Simulation summary

1. HfPd7 intermetallic (Fm-3m), pressurized to 4.5 GPa: PET-OMat-S (machine-learned potential) volume 15.3 Å³ per atom